Simulation summary

Crystal	Space group	Functional	Shear modulus [GPa]	Modulus of elasticity in tension [GPa]
HgAu3I3	#12	r²SCAN+rVV10	6	16
ScPt2In2	#164	r²SCAN+rVV10	52	139